pristine ruthenium (0001) substrate, surface Ru atom (bonded to 9 Ru, and to Hf of the adsorbate; 0.1 Å below the adsorbate-free surface's top heavy atom) beside intact adsorbed Hf(OEt)4, adsorption density 0.63 nm⁻² by r2SCAN+rVV10 -> d_min(Ru–Ru) 2.54 Å, longest Ru–Ru bond 2.88 Å, Ru(surface)-Hf(adsorbate) bond distance 2.61 Å